{"compound": "bixbyite yttrium oxide", "system": "Y-site Hf neighboring Y-site Ge, ground-state structure at each charge state q", "method": "DFT-HSE06", "remark": "its two charges lie on unlike sites or axes; not checked against measurements", "ε(-1/0) − E_v [eV]": 4.82, "∂(ε(0/-1) − E_VBM)/∂P [meV/GPa]": 29, "pressure coefficient of E_C − ε(0/-1) [meV/GPa]": 0}
{"compound": "MFM capacitor at V = 0 (film: Pca21 Hf0.5Zr0.5O2 (001), both electrodes: TiN (111) with Ti termination)", "system": "8 cation planes thick, ordered alloy, rock-salt TiN strained to fit the film, abrupt single-domain model, polarization counted from cubic fluorite, polarized from bottom to top, with one added H atom between cation planes 1 and 2 from the bottom, one per 79 Å², neutral cell", "method": "PBEsol with a finer k-mesh on r2SCAN+rVV10 geometries", "remark": "not checked against measurements; the defect may be spread over several sites; the film became distorted at an interface", "formation energy of the added H, relative to H2 at 0 K, uncorrected [eV]": 0.10}
{"compound": "SiCl4* → SiCl3* + Cl* step on Si-terminated CoSi2(111) at a 1,4-diisopropyl-1,4-diazabutadiene (iPr-dad) precoverage of 0.7 nm⁻²", "system": "1.49 nm² cell, iPr-dad: 1,4-diisopropyl-1,4-diazabutadiene", "method": "RPBE//rev-vdW-DF2", "saddle-point energy with respect to the gaseous reactant [eV]": 1.65}
{"compound": "interstitial H in amorphous In-Nb oxide (In:Nb = 5:1)", "system": "charge +1, as a hydroxyl whose O is bonded to In at 2.14 Å, In at 2.16 Å, In at 2.39 Å, with the next O 1.96 Å from H", "method": "DFT-r2SCAN", "remark": "a learned potential made the glass; this method's wavenumbers just missed their lab check", "ω(O-H), harmonic stretch [1/cm]": 3405, "oxygen–hydrogen bond length [angstrom]": 0.981, "Q_B(H) [e]": 0.59}
{"compound": "splitting of CH2NH2* into co-products CH2* and NH2* on the (111) face of platinum", "method": "optB88-vdW//rev-vdW-DF2", "remark": "not checked against measurements", "ΔE_rxn (species adsorbed separately) [eV]": 0.60}
{"compound": "near-interface oxygen interstitial in SiO2/4H-SiC(11-20)", "system": "in a-SiO2, 3.5 Å from interface 1, nearest neighbours 1 O + 1 Si (q = +1) and 2 Si (q = -2)", "method": "DFT-HSE06", "remark": "one site in one model", "total spin magnetic moment (q = 0) [μ_B]": 0.00, "shortest bond length of the O atom, to O, charge state 0 [angstrom]": 1.436, "IAO charge of the O atom, charge state 0 [e]": -0.49}
{"compound": "monoclinic ZrO2(001) carrying 7.5 bridging OH groups per nm²", "system": "etch step *Zr + *OH + HF(g) + H2O(g) → *Zr-F + H2O(g) + H2O(g) (HF turning OH into H2O, with H2O as the proton's relay), in-plane cell area of 1.07 nm²", "method": "transition-state theory on rev-vdW-DF2//r2SCAN+rVV10", "remark": "not checked against measurements; the barrier may be largely the molecule's release from another site; the products lie above the transition state", "log10 k (k in s⁻¹, reaction from the adsorbed state, 25 °C)": 5.7, "log10 k (k in s⁻¹, reaction from the adsorbed state, 250 °C)": 8.9, "log10 k (k in s⁻¹, reaction from the adsorbed state, 600 °C)": 10.6}
{"compound": "silicon (111) terminated atop every surface silicon atom by hydrogen, with 7.8 hydrogen per nm² exchanged for bromine", "system": "one impact of a neutral 25 eV Ar atom, vertical incidence, aimed 0.1 Å from the highest Si, line passing 0.10 Å from an Br at z = +2.2 Å and 0.10 Å from an Si at z = 0 (z up from the top), slab 0 K, depth below the host's top atom, negative above", "method": "r2SCAN molecular dynamics", "remark": "one trajectory, not a mean", "potential energy gained by the system at time 1.2 fs [eV]": -0.02, "potential energy gained by the system at time 7.1 fs [eV]": 0.02, "potential energy gained by the system at time 13 fs [eV]": 0.65, "potential energy gained by the system at time 19.2 fs [eV]": 5.33, "potential energy gained by the system at time 26.8 fs [eV]": 17.80, "potential energy gained by the system at time 33.9 fs [eV]": 6.82}
{"compound": "hexagonal La2O3", "space_group": "P-3m1", "system": "B migration by the interstitial mechanism, path: the lowest for long-range travel within one plane, charge -1", "method": "DFT-HSE06", "remark": "a change of spin could lower the barrier; a rival form or path lies close; the supercell may bias an open shell's anisotropy; not checked against measurements", "slope of migration energy vs. tensile biaxial strain in the (001) plane [meV/%]": -6, "minimum strain derivative of the migration barrier over orientations, uniaxial stress along [100] (tensile strain positive) [meV/%]": -53, "highest change in migration barrier per unit tensile strain over all orientations, uniaxial stress along [100] [meV/%]": 53}
{"compound": "cubic silicon carbide", "space_group": "F-43m", "system": "under equibiaxial tensile strain in the (100) plane, relaxed along the normal", "method": "DFT-r2SCAN", "ΔV/V_0 at 0.8% biaxial strain [%]": 1.1, "ΔV/V_0 at 2% biaxial strain [%]": 2.7, "ΔV/V_0 at 4% biaxial strain [%]": 5.2, "ΔV/V_0 at 6% biaxial strain [%]": 7.7, "ΔV/V_0 at 8% biaxial strain [%]": 10.1, "ΔV/V_0 at 10% biaxial strain [%]": 12.4}
{"compound": "nickel at a Σ3 (112)[1-10] symmetrical tilt grain boundary in face-centered cubic aluminum", "system": "solute in interstitial positions, 5.12 per nm² of boundary area", "method": "LAK + Landauer transport", "remark": "the same calculation in r2SCAN missed its lab check on pure metals' clean boundaries; may not be converged", "RA_doped − RA_clean [fΩ m²]": 0.236, "Sharvin-corrected specific resistance [fΩ m²]": 0.587, "mean probability of electron backscattering at the interface [%]": 44.9, "ballistic Landauer conductance per unit area [×10¹⁵ S/m²]": 0.7646}
{"compound": "amorphous In-Ga-Zn oxide (In:Ga:Zn = 5:1:6)", "system": "O atom (bonded to 4 Zn; 2.72 Å from the defect) at interstitial H (charge -1; as a hydroxyl; nearest metals Zn at 2.4 Å, In at 2.4 Å, Zn at 2.4 Å, In at 2.5 Å and Zn at 2.9 Å)", "method": "DFT-r2SCAN", "remark": "not checked against measurements; a learned potential made the glass; the structure isn't a minimum in HSE06; it may ionize in a larger cell; metals trap two of the electrons, and in HSE06 such forms are almost never as stable as charge +1; without the cell's charged background, about 0.2 eV higher per unit of positive charge; with the core hole its sign may differ", "ΔE_B(O 1s, initial state) with respect to the pristine-film O average [eV]": -0.17, "initial-state contribution to the O 1s binding energy shift, referenced to the same atom with no defect present [eV]": -0.03}
{"compound": "monoclinic Hf0.5Zr0.5O2 (P21/c) alloyed with Sc and V at 9.38% and 9.38% of the metal sites, respectively", "system": "zero pressure, one Hf13Zr13Sc3V3O64 SQS", "method": "r2SCAN+rVV10", "effective CN of V": 4.5, "mean bond length around V [angstrom]": 1.822, "effective CN of O": 3.1, "mean bond length around O [angstrom]": 2.076}
{"compound": "O3(ads) → O2(ads) + O(ads) on the Ni(111) surface", "method": "rev-vdW-DF2", "remark": "this method missed its lab check; a stray imaginary mode, so a lower structure may lie near; it probably has a faster way to split; no saddle, as the path falls straight to the products; further bonds break past the saddle", "energy of the highest point on the proposed path relative to the adsorbed reactant [eV]": 0.00}
{"compound": "gaseous HfH(iPr)3", "system": "name: hydridotriisopropylhafnium", "method": "G0W0@ωB97X-D3(BJ)//ωB97X-D3(BJ)", "remark": "not checked against measurements", "E_B of occupied level 7 (numbered from the HOMO, degenerate levels grouped) [eV]": 13.6, "E_B of occupied level 8 (numbered from the HOMO, degenerate levels grouped) [eV]": 13.9, "E_B of occupied level 9 (numbered from the HOMO, degenerate levels grouped) [eV]": 14.2, "E_B of occupied level 10 (numbered from the HOMO, degenerate levels grouped) [eV]": 14.7, "E_B of occupied level 11 (numbered from the HOMO, degenerate levels grouped) [eV]": 15.2, "E_B of occupied level 12 (numbered from the HOMO, degenerate levels grouped) [eV]": 15.5}
{"compound": "methyl-terminated OSG (SiCOH) with Me/Si ≈ 0.33 (Si30C10O55H30 cell)", "system": "reaction Si-O + CH3OH → Si-OCH3 + H-O of one molecule with one Si-O bond, attack on Si bonded to 3 O and 1 C, cleaving one typical 1.64 Å bond to O that bridges 2 Si at 132°", "method": "r2SCAN+rVV10", "remark": "this method missed its lab check on reaction energies; the glass is a bond-switching model", "G(products) − G(reactants) at 25 °C with each gas at 1 bar [eV]": 0.76, "G(products) − G(reactants) at 400 °C with each gas at 1 bar [eV]": 1.40, "G(products) − G(reactants) at 900 °C with each gas at 1 bar [eV]": 2.19}
{"compound": "clean iridium (111) surface", "system": "ordered monolayer of the carboxylic acid C12H22O2 (R-COOH → RCOO* + ½ H2, R = undec-10-enyl), areal density 4.49 nm⁻², 2-molecule supercell", "method": "rev-vdW-DF2", "remark": "this kind of calculation missed its lab check; such changes were mostly too negative", "work function change upon coating [eV]": -1.84}
{"compound": "transition state for conversion of GeH2(OH)2 and H2O into GeH(OH)3 and H2 by homogeneous vapor-phase protonolysis", "system": "singlet reaction channel", "method": "ωB97X-D3(BJ)", "magnitude of ν_imag [1/cm]": 1361, "length of the additional Ge-H bond between the two reactants [angstrom]": 1.99, "Ge–H Mayer BO (additional inter-reactant bond)": 0.14, "net Hirshfeld charge on the first reactant moiety [e]": -0.05}
{"compound": "hydroxylated (0001) surface of wurtzite ZnO with 5.6 bridging OH groups per nm²", "system": "surface O atom (bonded to H and Zn, and to Sn of the adsorbate; donating an H bond to O; 0.5 Å above the adsorbate-free surface's top heavy atom) beside the adsorbed product of the step O-Sn(NMe2)3* + H2O → O-Sn(NMe2)2(OH)* + HNMe2 (earlier: Sn(NMe2)4 binds at O-H and loses NMe2 as HNMe2), coverage = 0.92/nm2", "method": "r2SCAN on r2SCAN+rVV10 geometries", "remark": "the slab has an unscreened polarization field; the product may have lower forms", "ground-state Bader charge of O [e]": -1.32, "Bader atomic charge q(O) in the core-hole final state, hole charge counted [e]": -0.84}
{"compound": "monoclinic gallium oxide", "system": "O-site S neighboring O-site N, charge +1, on the O site with 3 Ga at 1.84 to 1.94 Å, atom: N with 1 S at 1.73 Å and 3 Ga at 1.96 to 2.06 Å, part of the defect", "method": "r2SCAN ΔSCF", "remark": "such values missed their lab check", "N 1s core-level binding energy shift relative to substitutional N on the O site in charge state -1 [eV]": 3.37, "N 1s initial-state CLS vs. N_O (q = -1) [eV]": 3.32, "final-state component of the N 1s CLS (vs. N_O with q = -1) [eV]": 0.05}
{"compound": "wurtzite aluminum nitride", "space_group": "P6_3mc", "system": "N-site S neighboring Al-site Ga, charge 0, spin 1/2, about Cs symmetry, nucleus: Al with 4 N at 1.89 to 1.92 Å, 2.64 Å from the atom with the most spin, mean of 2 alike", "method": "r2SCAN on HSE06 geometries", "spin-up minus spin-down electron count in the atom's Voronoi cell [electrons]": 0.073}
{"compound": "monoclinic hafnium oxide", "space_group": "P2_1/c", "system": "Hf-site Ti neighboring Hf-site Si, ground-state structure at each charge state q", "method": "DFT-HSE06", "remark": "the supercell may bias an open shell's anisotropy; its two charges lie on unlike sites or axes; not checked against measurements", "thermodynamic transition level ε(0/-1) relative to the valence band maximum at a hydrostatic volumetric strain of -1.5% [eV]": 3.754, "thermodynamic transition level ε(0/-1) relative to the valence band maximum at a hydrostatic volumetric strain of +1.5% [eV]": 3.597, "Fermi level above E_V at which the stable charge state changes between 0 and -1, with +2% biaxial strain in the (001) plane [eV]": 3.620, "(0/-1) charge transition level above the VBM at -1% strain under uniaxial stress along [100] [eV]": 3.664, "(0/-1) charge transition level above the VBM at +1% strain under uniaxial stress along [100] [eV]": 3.681}
{"compound": "AlH2(CH3)* splitting into AlH2* and CH3* on the (110) facet of D0₂₃-ZrAl3, Al-terminated", "method": "optB88-vdW//rev-vdW-DF2", "remark": "the same calculation in rev-vdW-DF2 missed its lab check; the top lies below the separated reactants or products", "activation barrier relative to the adsorbed reactant [eV]": 0.53, "saddle-point energy with respect to the gaseous reactant [eV]": -1.63}
{"compound": "β-Si3N4(0001) with 6.0 NH2 and 6.0 NH per nm²", "system": "reaction N-H* + Si2H6 → N-SiH2(SiH3)* + H2 (first ligand exchange), 1.50 nm² cell", "method": "transition-state theory on HSE06-D3(BJ)//r2SCAN+rVV10 with a CCSD(T) cluster correction", "remark": "r2SCAN+rVV10 missed its lab check on barriers", "decadic logarithm of the rate of passage over the barrier (s⁻¹ per empty site) starting from gas at 1 Torr and 100 °C": -13.8, "decadic logarithm of the rate of passage over the barrier (s⁻¹ per empty site) starting from gas at 1 Torr and 200 °C": -10.6, "decadic logarithm of the rate of passage over the barrier (s⁻¹ per empty site) starting from gas at 1 Torr and 300 °C": -8.5, "decadic logarithm of the rate of passage over the barrier (s⁻¹ per empty site) starting from gas at 1 Torr and 400 °C": -7.0, "base-10 logarithm of the forward reaction rate constant (s⁻¹) from the adsorbed complex at 100 °C": -8.0, "base-10 logarithm of the forward reaction rate constant (s⁻¹) from the adsorbed complex at 200 °C": -3.8}